The Sc-Mn pair (Sc<sub>Ga</sub>–Mn<sub>Ga</sub>) in wurtzite GaN (charge +1, spin 3/2, about Cs symmetry, nucleus: Mn with 4 N at 1.85 to 1.96 Å, part of the defect and with the most spin) was studied in DD-PBE0 on HSE06 geometries (remark: transition-metal guests' couplings missed their lab check; the orbital term is left out, and may be large), where its ⁵⁵Mn Fermi contact parameter equals -90.5 MHz and its ⁵⁵Mn anisotropic hyperfine coupling b (A∥ = a + 2b) equals 28.9 MHz.